Compound, System, Method, Remark, Result
clean GaP(110), "reaction Be (adatom) + Ga (top layer) → Be (top layer) + Ga (adatom) (an adatom's exchange into the top layer), 1.25 nm² cell", transition-state theory on rev-vdW-DF2//r2SCAN+rVV10, not checked against measurements, "log k (base 10, s⁻¹) relative to an intermediate as the starting state, T = 400 °C 8.0; log k (base 10, s⁻¹) relative to an intermediate as the starting state, T = 550 °C 8.9; log k (base 10, s⁻¹) relative to an intermediate as the starting state, T = 700 °C 9.5"
"strained Si₀.₇₅Ge₀.₂₅(001)-(2×1):H, lattice-matched in plane to Si (−1.0%), with the reaction site excluded from the H coverage", "reaction Cl* + H* → HCl(g) (recombinative desorption) at the two atoms of one dimer (Si-Cl and Si-H), A = 2.36 nm² per surface cell", transition-state theory on RPBE//r2SCAN+rVV10, r2SCAN+rVV10 missed its lab check on barriers; one random arrangement of the alloy; the products lie above the transition state; the saddle may be that of another motion, "log₁₀ of the first-order rate constant for barrier crossing at 400 °C, in s⁻¹ -3.9; log₁₀ of the first-order rate constant for barrier crossing at 600 °C, in s⁻¹ 0.4; log₁₀ of the first-order rate constant for barrier crossing at 800 °C, in s⁻¹ 3.1; log₁₀ of the first-order rate constant for barrier crossing at 1000 °C, in s⁻¹ 5.0"
"hydroxylated (001) surface of monoclinic ZrO₂, bearing 7.5 bridging OH groups per square nanometre", "reaction O-H* + Zr(NEtMe)4 → O-Zr(NEtMe)3* + HNEtMe (first ligand exchange), A = 1.07 nm² per surface cell", transition-state theory on ωB97M-V//r2SCAN+rVV10, r2SCAN+rVV10 missed its lab check on barriers; crowded by its periodic images; the products lie above the transition state, "log₁₀ of the first-order rate constant for reaction from the adsorbed state, in s⁻¹, at 100 °C 11.9; log₁₀ of the first-order rate constant for reaction from the adsorbed state, in s⁻¹, at 200 °C 12.1"
"monoclinic HfO₂(001) after amination, with 3.8 bridging NH₂ and 3.8 bridging OH per nm²", "etch step *Hf + *NH2 + HCl(g) + H2O(g) → *Hf-Cl + H2O(g) + NH3(g) (HCl turning NH2 into NH3, with H2O as the proton's relay), surface area of 1.06 nm² per cell", transition-state theory on rev-vdW-DF2//r2SCAN+rVV10, "not checked against measurements; a barrierless path may exist; a lower path may exist; the barrier may be largely the molecule's release from another site; the products lie above the transition state; the surface is metastable, as it has a lower form", log10 of the first-order rate constant in s⁻¹ for reaction of the adsorbed reactant at 25 °C 5.9; log10 of the first-order rate constant in s⁻¹ for reaction of the adsorbed reactant at 250 °C 8.7; log10 of the first-order rate constant in s⁻¹ for reaction of the adsorbed reactant at 600 °C 10.1
clean Si(001)-(2×1) capped with a single atomic layer of Ge, "reaction PH3(g) → PH2* + H* (dissociative adsorption) at the two atoms of one dimer (bare Ge and bare Ge), A = 2.36 nm² per surface cell", transition-state theory on HSE06-D3(BJ)//r2SCAN+rVV10, r2SCAN+rVV10 missed its lab check on barriers, "log₁₀ of the first-order rate constant for reaction from the adsorbed state, in s⁻¹, at 800 °C 8.0; log₁₀ of the first-order rate constant for reaction from the adsorbed state, in s⁻¹, at 1000 °C 8.7"
β-ZrF4(-111), "ligand transfer F* + Si(CH3)4 → CH3* + SiF(CH3)3, which hands CH3 to a top Zr atom (originally bonded to 6 F), 1.80 nm² cell", transition-state theory on r2SCAN+rVV10, this method missed its lab check on barriers, log10 of the first-order rate constant in s⁻¹ for reaction of the adsorbed reactant at 150 °C -10.5; log10 of the first-order rate constant in s⁻¹ for reaction of the adsorbed reactant at 250 °C -6.3; log10 of the first-order rate constant in s⁻¹ for reaction of the adsorbed reactant at 350 °C -3.5
β-Si₃N₄(0001) bearing 6.0 NH₂ groups and 6.0 NH groups per nm², "reaction N-H* + SiH2(NHtBu)2 → N-SiH2(NHtBu)* + tBuNH2 (first ligand exchange), A = 1.50 nm² per surface cell", transition-state theory on HSE06-D3(BJ)//r2SCAN+rVV10, r2SCAN+rVV10 missed its lab check on barriers, "log₁₀ of the first-order rate constant for reaction from the adsorbed state, in s⁻¹, at 100 °C -5.4; log₁₀ of the first-order rate constant for reaction from the adsorbed state, in s⁻¹, at 200 °C -1.6; log₁₀ of the first-order rate constant for reaction from the adsorbed state, in s⁻¹, at 300 °C 0.8; log₁₀ of the first-order rate constant for reaction from the adsorbed state, in s⁻¹, at 400 °C 2.5"
α-cristobalite SiO2(101) with 4.9 single silanols per nm², "reaction O-H* + WF6 → O-WF5* + HF (first ligand exchange), 1.63 nm² cell", transition-state theory on rev-vdW-DF2//r2SCAN+rVV10, r2SCAN+rVV10 missed its lab check on barriers, "log₁₀ of the first-order rate constant for reaction from the adsorbed state, in s⁻¹, at 300 °C 3.6; log₁₀ of the first-order rate constant for reaction from the adsorbed state, in s⁻¹, at 400 °C 4.6"
otherwise clean Si(001)-2×1, "reaction SiHCl2* → SiHCl* + Cl* (decomposition of an adsorbed fragment; the group's Cl moves to a surface Si atom that is three or more bonds from its site, and its Si atom bonds to a surface Si atom that is two bonds from its site) at the two atoms of one dimer (Si-SiHCl2 and Si-H), 2.36 nm² cell", transition-state theory on rev-vdW-DF2//r2SCAN+rVV10, "r2SCAN+rVV10 missed its lab check on barriers; a state with two lone dangling bonds may have a lower, spin-polarized form", "log10 k (s⁻¹) for barrier crossing from the initial state of the path, 400 °C 7.9; log10 k (s⁻¹) for barrier crossing from the initial state of the path, 600 °C 8.9; log10 k (s⁻¹) for barrier crossing from the initial state of the path, 800 °C 9.6; log10 k (s⁻¹) for barrier crossing from the initial state of the path, 1000 °C 10.0"
W(110) with 3.5 Cl per nm² on its terrace, "etch step *WCl + *Cl → WCl2(g) (the W is an adatom, and takes Cl from the terrace), 1.13 nm² cell", transition-state theory on rev-vdW-DF2//r2SCAN+rVV10, not checked against measurements; the products lie above the transition state, log10 of the barrier-crossing rate constant in s⁻¹ at 25 °C 2.5; log10 of the barrier-crossing rate constant in s⁻¹ at 250 °C 6.9; log10 of the barrier-crossing rate constant in s⁻¹ at 600 °C 9.2
amorphous InGaZnO₄ with 6.9 OH/nm², "reaction O-H* + MoO2Cl2 → O-MoO2Cl* + HCl (first ligand exchange), A = 1.16 nm² per surface cell", transition-state theory on HSE06-D3(BJ)//r2SCAN+rVV10, r2SCAN+rVV10 missed its lab check on barriers; one patch of a glass that a learned potential made; the products lie above the transition state, "log₁₀ of the first-order rate constant for reaction from the adsorbed state, in s⁻¹, at 100 °C 4.7; log₁₀ of the first-order rate constant for reaction from the adsorbed state, in s⁻¹, at 200 °C 6.4; log₁₀ of the first-order rate constant for reaction from the adsorbed state, in s⁻¹, at 300 °C 7.5; log₁₀ of the first-order rate constant for reaction from the adsorbed state, in s⁻¹, at 400 °C 8.3"
Ge(100)-(2×1)-H with singly H-terminated dimer atoms, "reaction Ge-H* + Sn(NMe2)4 → Ge-Sn(NMe2)3* + HNMe2 (ligand exchange on a hydrogen-ended surface), A = 1.28 nm² per surface cell", transition-state theory on rev-vdW-DF2//r2SCAN+rVV10, not checked against measurements, "log₁₀ of the first-order rate constant for reaction from the adsorbed state, in s⁻¹, at 100 °C 11.3; log₁₀ of the first-order rate constant for reaction from the adsorbed state, in s⁻¹, at 200 °C 11.6; log₁₀ of the first-order rate constant for reaction from the adsorbed state, in s⁻¹, at 300 °C 11.7; log₁₀ of the first-order rate constant for reaction from the adsorbed state, in s⁻¹, at 400 °C 11.9"
"clean Si(001)-2×1, with one C atom in the nearest like top site that isn't bonded to the site", "reaction SiH4(g) → SiH3* + H* (dissociative adsorption) at the two atoms of one dimer (bare Si and bare Si), 2.36 nm² cell", transition-state theory on r2SCAN+rVV10, this method missed its lab check on barriers, "log₁₀ of the first-order rate constant for reaction from the adsorbed state, in s⁻¹, at 800 °C 11.1; log₁₀ of the first-order rate constant for reaction from the adsorbed state, in s⁻¹, at 1000 °C 11.2"
H-terminated GaN(0001) apart from the reaction site, "reaction GaH(g) + NH2* → NH(GaH2)* (insertion in a surface bond) at a surface Ga atom, θ_H = 0.75 ML, neighbouring Ga site occupied by H, cell area 1.05 nm²", transition-state theory on HSE06-D3(BJ)//r2SCAN+rVV10, not checked against measurements; the surface rearranged as it relaxed, "log₁₀ of the first-order rate constant for reaction from the adsorbed state, in s⁻¹, at 700 °C -0.3; log₁₀ of the first-order rate constant for reaction from the adsorbed state, in s⁻¹, at 900 °C 2.0; log₁₀ of the first-order rate constant for reaction from the adsorbed state, in s⁻¹, at 1100 °C 3.7"
"unpassivated, adsorbate-free Si(001) surface, 2×1", "reaction Ga (second layer) + Si (top layer) → Ga (top layer) + Si (second layer) (direct exchange between the top two layers; the two bonded atoms swap places directly, with no adatom or vacancy to help), A = 2.36 nm² per surface cell", transition-state theory on RPBE//r2SCAN+rVV10, not checked against measurements; a bare dimer is flat rather than buckled in some state; its electronic state is in doubt, "log₁₀ of the first-order rate constant for barrier crossing at 400 °C, in s⁻¹ 6.5; log₁₀ of the first-order rate constant for barrier crossing at 600 °C, in s⁻¹ 8.1; log₁₀ of the first-order rate constant for barrier crossing at 800 °C, in s⁻¹ 9.1; log₁₀ of the first-order rate constant for barrier crossing at 1000 °C, in s⁻¹ 9.8"
amorphous Ta2O5 with 4.7 OH per nm², "reaction O-H* + O-Hf(NMe2)3* → (O)2Hf(NMe2)2* + HNMe2 (later ligand exchange; following O-H* + Hf(NMe2)4 → O-Hf(NMe2)3* + HNMe2; the grafted Hf is bonded to one O and one OH of the surface), 1.27 nm² cell", transition-state theory on RPBE//r2SCAN+rVV10, r2SCAN+rVV10 missed its lab check on barriers; one patch of a glass that a learned potential made; the products lie above the transition state, "log10 k (s⁻¹) for barrier crossing from the initial state of the path, 100 °C 4.3; log10 k (s⁻¹) for barrier crossing from the initial state of the path, 200 °C 6.1; log10 k (s⁻¹) for barrier crossing from the initial state of the path, 300 °C 7.3; log10 k (s⁻¹) for barrier crossing from the initial state of the path, 400 °C 8.1"
CaF2(111), "ligand transfer F* + BCl3 → Cl* + BFCl2, which hands Cl to a top Ca atom (originally bonded to 7 F), 1.52 nm² cell", transition-state theory on r2SCAN+rVV10, this method missed its lab check on barriers; a lower path may exist; the products lie above the transition state; the saddle may be that of another motion, log10 of the first-order rate constant in s⁻¹ for reaction of the adsorbed reactant at 150 °C 8.7; log10 of the first-order rate constant in s⁻¹ for reaction of the adsorbed reactant at 250 °C 9.5; log10 of the first-order rate constant in s⁻¹ for reaction of the adsorbed reactant at 350 °C 10.0
hydroxylated bixbyite Y₂O₃(111) with 3.1×10¹⁴ cm⁻² bridging OH groups, "reaction O-H* + HfCl4 → O-HfCl3* + HCl (first ligand exchange), A = 1.94 nm² per surface cell", transition-state theory on ωB97M-V//r2SCAN+rVV10, r2SCAN+rVV10 missed its lab check on barriers; a barrierless path may exist; a lower path may exist; the products lie above the transition state; the saddle may be that of another motion, "log₁₀ of the first-order rate constant for reaction from the adsorbed state, in s⁻¹, at 100 °C -7.5; log₁₀ of the first-order rate constant for reaction from the adsorbed state, in s⁻¹, at 200 °C -3.0; log₁₀ of the first-order rate constant for reaction from the adsorbed state, in s⁻¹, at 300 °C 0.0; log₁₀ of the first-order rate constant for reaction from the adsorbed state, in s⁻¹, at 400 °C 2.0"
unpassivated clean GaN(10-10) surface, "reaction Al (adatom) + Ga (top layer) → Al (top layer) + Ga (adatom) (an adatom's exchange into the top layer), A = 1.32 nm² per surface cell", transition-state theory on r2SCAN+rVV10, not checked against measurements, "log₁₀ of the first-order rate constant for barrier crossing at 700 °C, in s⁻¹ 7.1; log₁₀ of the first-order rate constant for barrier crossing at 900 °C, in s⁻¹ 8.1; log₁₀ of the first-order rate constant for barrier crossing at 1100 °C, in s⁻¹ 8.8"
AlN(10-10) with adsorbed NH₂ (one per top Al) and H (one per top N), "reaction N-H* + SiMe3(NMe2) → N-SiMe3* + HNMe2 (first ligand exchange), A = 0.93 nm² per surface cell", transition-state theory on rev-vdW-DF2//r2SCAN+rVV10, r2SCAN+rVV10 missed its lab check on barriers, "log₁₀ of the first-order rate constant for reaction from the adsorbed state, in s⁻¹, at 100 °C -10.5; log₁₀ of the first-order rate constant for reaction from the adsorbed state, in s⁻¹, at 200 °C -5.6; log₁₀ of the first-order rate constant for reaction from the adsorbed state, in s⁻¹, at 300 °C -2.4; log₁₀ of the first-order rate constant for reaction from the adsorbed state, in s⁻¹, at 400 °C -0.1"
In₀.₂₅Ga₀.₇₅N(0001) surface with hydrogen adatoms, "reaction Mg(C5H5)2(g) + H* → MgC5H5* + C5H6(g) (exchange with a surface group; the molecule's C atom bonds to the surface group's H atom, and the rest of the molecule stays on the surface) at a surface Ga atom, θ_H = 0.75 ML, cell area 1.11 nm²", transition-state theory on HSE06-D3(BJ)//r2SCAN+rVV10, not checked against measurements; one random arrangement of the alloy; the products lie above the transition state, "log k (base 10, s⁻¹) relative to an intermediate as the starting state, T = 700 °C 6.6; log k (base 10, s⁻¹) relative to an intermediate as the starting state, T = 900 °C 7.8; log k (base 10, s⁻¹) relative to an intermediate as the starting state, T = 1100 °C 8.6"